Formula	Space group	Theory	Result
bismuth manganese scandium oxide (Bi2MnScO6)	C2/c, no. 15	DFT (r2SCAN)	free path beyond which half of the heat is carried at 300 K by the Boltzmann equation in r2SCAN 14.3 nm; share of the heat-carrying phonons' scattering that is by four-phonon collisions at 300 K by the Boltzmann equation in r2SCAN 14.5 %
copper gallium sulfide (Cu2GaS3)	Cc, no. 9	DFT (r2SCAN)	free path beyond which half of the heat is carried at 300 K by the Boltzmann equation in r2SCAN 246.4 nm; share of the heat-carrying phonons' scattering that is by four-phonon collisions at 300 K by the Boltzmann equation in r2SCAN 15.0 %
Zr3RhO	Cmcm	DFT (r2SCAN)	free path beyond which half of the heat is carried at 300 K by the Boltzmann equation in r2SCAN 27.4 nm; share of the heat-carrying phonons' scattering that is by four-phonon collisions at 300 K by the Boltzmann equation in r2SCAN 5.5 %; rise in the lattice thermal conductivity in r2SCAN at 300 K with one isotope of each element 1.53 %
HfGeO3	R-3	r2SCAN+rVV10	free path beyond which half of the heat is carried at 300 K by the Boltzmann equation in r2SCAN 131.5 nm; mean lattice thermal conductivity with one isotope of each element at 300 K by the Boltzmann equation in r2SCAN 8.76 W/(m K); share of the heat-carrying phonons' scattering that is by four-phonon collisions at 300 K by the Boltzmann equation in r2SCAN 6.7 %
K4GaAl2Si3O12Br	Cc, no. 9	DFT (r2SCAN)	free path beyond which half of the heat is carried at 300 K by the Boltzmann equation in r2SCAN 11.9 nm; share of the heat-carrying phonons' scattering that is by four-phonon collisions at 300 K by the Boltzmann equation in r2SCAN 15.4 %
calcium silver zinc phosphide (Ca3Ag2Zn2P4)	P-3m1, no. 164	DFT (r2SCAN)	free path beyond which half of the heat is carried at 300 K by the Boltzmann equation in r2SCAN 14.9 nm; share of the heat-carrying phonons' scattering that is by four-phonon collisions at 300 K by the Boltzmann equation in r2SCAN 10.1 %
Ge2Te3	P-31m	r2SCAN+rVV10	free path beyond which half of the heat is carried at 300 K by the Boltzmann equation in r2SCAN 30.9 nm; share of the heat-carrying phonons' scattering that is by four-phonon collisions at 300 K by the Boltzmann equation in r2SCAN 6.0 %
gadolinium yttrium oxide (Gd5Y3O12)	I212121, no. 24	DFT (r2SCAN)	free path beyond which half of the heat is carried at 300 K by the Boltzmann equation in r2SCAN 142.3 nm; share of the heat-carrying phonons' scattering that is by four-phonon collisions at 300 K by the Boltzmann equation in r2SCAN 2.1 %
In5SnAs3Te	P1	r2SCAN+rVV10	free path beyond which half of the heat is carried at 300 K by the Boltzmann equation in r2SCAN 173.6 nm; share of the heat-carrying phonons' scattering that is by four-phonon collisions at 300 K by the Boltzmann equation in r2SCAN 16.7 %
LaGeH	Cmcm	DFT (r2SCAN)	free path beyond which half of the heat is carried at 300 K by the Boltzmann equation in r2SCAN 37.5 nm; share of the heat-carrying phonons' scattering that is by four-phonon collisions at 300 K by the Boltzmann equation in r2SCAN 8.5 %
Y2SiP	Cmcm	DFT (r2SCAN)	free path beyond which half of the heat is carried at 300 K by the Boltzmann equation in r2SCAN 64.5 nm; share of the heat-carrying phonons' scattering that is by four-phonon collisions at 300 K by the Boltzmann equation in r2SCAN 5.7 %
GeSe2	Fd-3m, no. 227	DFT (r2SCAN)	free path beyond which half of the heat is carried at 300 K by the Boltzmann equation in r2SCAN 27.5 nm; share of the heat-carrying phonons' scattering that is by four-phonon collisions at 300 K by the Boltzmann equation in r2SCAN 4.3 %
Gd3FeO6	Cmc21	DFT (r2SCAN)	free path beyond which half of the heat is carried at 300 K by the Boltzmann equation in r2SCAN 59.9 nm; share of the heat-carrying phonons' scattering that is by four-phonon collisions at 300 K by the Boltzmann equation in r2SCAN 5.5 %
clinopyroxene LiGe2VO6	-	DFT (r2SCAN)	free path beyond which half of the heat is carried at 300 K by the Boltzmann equation in r2SCAN 46.5 nm; share of the heat-carrying phonons' scattering that is by four-phonon collisions at 300 K by the Boltzmann equation in r2SCAN 10.0 %
beryllium cadmium tin antimonide (BeCdSn2Sb4)	I-42m, no. 121	r2SCAN+rVV10	free path beyond which half of the heat is carried at 300 K by the Boltzmann equation in r2SCAN 330.7 nm; share of the heat-carrying phonons' scattering that is by four-phonon collisions at 300 K by the Boltzmann equation in r2SCAN 14.0 %
cobalt platinum fluoride (CoPtF6)	R-3, no. 148	DFT (r2SCAN)	free path beyond which half of the heat is carried at 300 K by the Boltzmann equation in r2SCAN 33.9 nm; share of the heat-carrying phonons' scattering that is by four-phonon collisions at 300 K by the Boltzmann equation in r2SCAN 8.0 %